| compound | symmetry | functional | result |
|---|---|---|---|
| CaO6Sb2Ti | No. 146 | HSE06+BSE | exciton binding energy (lowest direct state) 0.740 eV; spectral position of the lowest-energy bright exciton 3.318 eV; n_BSE(589 nm) 2.492 |
| BaCaF4 | No. 63 | PBEsol | volume per atom 18.5 Å³ per atom |